According to rev-vdW-DF2, the transition state for Si diffusion into Al-terminated Al3Ti(110) (1.4 Si atoms/nm², between its most stable site up to 2.15 Å deep and that 2.15 to 5 Å deep) (remark: the saddle leads to a state with a displaced host atom) has a height of Si above the clean surface's top atoms of -1.85 Å, a distance from Si to the nearest Ti of 2.46 Å, a distance from Si to the nearest Al of 2.48 Å and a Bader charge of Si of -1.58 e.